Simulation summary

Calculations on the gas-phase reaction Ru(CH2CHCH2)2(cod) → Ru(cyclo[CH2CH2CHCHCH2CHCHCH])(CH2CHCH2) + CH3CHCH2 (cod: 1,5-cyclooctadiene) with ωB97M(2)//PBE0-D3(BJ) (remark: not checked against measurements) yield a molar enthalpy of reaction at 298 K of 143.5 kJ mol⁻¹.
Calculations on the gas-phase reaction Ga(NHtBu)3 → Ga(NH2)(NHtBu)2 + Me2C=CH2 with ωB97M(2)//PBE0-D3(BJ) (remark: not checked against measurements) yield a reaction enthalpy change, ΔH$_{rxn}$ (298 K) of 64.9 kJ mol⁻¹.
With ωB97M(2)//PBE0-D3(BJ), we obtain for the gas-phase reaction AlH2(iPr-amd) → AlH2(CH3CH(CH3)NC(CH3)NCHCH3) + CH3 (iPr-amd: N,N'-diisopropylacetamidinate) (remark: not checked against measurements; a structure keeps a stray imaginary mode) a molar enthalpy of reaction at 298 K of 333.4 kJ mol⁻¹.
With ωB97M(2)//PBE0-D3(BJ), we obtain for the gas-phase reaction RuCpEt(CO)2 + NH3 → RuEt(NH2)(CO)2 + CpH (remark: not checked against measurements) a reaction enthalpy change, ΔH$_{rxn}$ (298 K) of 230.1 kJ mol⁻¹.
Calculations on the gas-phase reaction Ru(EtCp)Me(CO)2 + H2 → Ru(EtCp)H(CO)2 + CH4 with CCSD(T)//PBE0-D3(BJ) (remark: not checked against measurements) yield a reaction enthalpy change, ΔH$_{rxn}$ (298 K) of -80.8 kJ mol⁻¹.
With r2SCAN-D4//PBE0-D3(BJ), we obtain for the gas-phase reaction Zn(C2H5)(acac) → Zn(acac) + C2H5 (acac: acetylacetonate) (remark: not checked against measurements) a molar enthalpy of reaction at 298 K of 261.4 kJ mol⁻¹.
With r2SCAN-D4//PBE0-D3(BJ), we obtain for the gas-phase reaction Co(CH2CHCH2)(CO)3 → Co(CO)3 + CH2CHCH2 (remark: not checked against measurements) a molar enthalpy of reaction at 298 K of 236.2 kJ mol⁻¹.
With ωB97M-V//PBE0-D3(BJ), we obtain for the gas-phase reaction Hf(OtBu)4 + HF → HfF(OtBu)3 + tBuOH (remark: not checked against measurements) a reaction enthalpy change, ΔH$_{rxn}$ (298 K) of -43.0 kJ mol⁻¹, a ΔG (298 K, 1 bar) of -43 kJ mol⁻¹, a ΔG (500 K, 1 bar) of -46 kJ mol⁻¹ and a ΔG (700 K, 1 bar) of -49 kJ mol⁻¹.
With PBE0-D3(BJ), we obtain for the gas-phase reaction CH3CH(CH3)CHC(CH3)CH3 → CH3C(CH3)CC(CH3)CH3 + H2 (remark: not checked against measurements) a molar enthalpy of reaction at 298 K of 164.3 kJ mol⁻¹ and a ΔS$_{reaction}$ (T = 298 K, P = 1 bar) of 120 J/(mol K).
Calculations on the gas-phase reaction Al(CH3CH(CH3)O)(CH3)2 + Si(OH)(OSiH3)3 → Al(CH3CH(CH3)O)(CH3)(OH) + Si(CH3)(OSiH3)3 (second reactant: a molecular model of a lone silanol; surface modeled: silica) with CCSD(T)//ωB97X-D3(BJ) (remark: not checked against measurements) yield an enthalpy change from reactants to products at 298 K of -32.2 kJ mol⁻¹.
Calculations on the gas-phase reaction PEt3 + H2O → PEt2(OH) + C2H6 with ωB97M(2)//PBE0-D3(BJ) (remark: not checked against measurements) yield a reaction enthalpy change, ΔH$_{rxn}$ (298 K) of -39.1 kJ mol⁻¹.
Calculations on the gas-phase reaction FeCp2 + NH3 → FeCp(NH2) + CpH with r2SCAN-D4//PBE0-D3(BJ) (remark: not checked against measurements) yield a reaction enthalpy change, ΔH$_{rxn}$ (298 K) of 209.2 kJ mol⁻¹.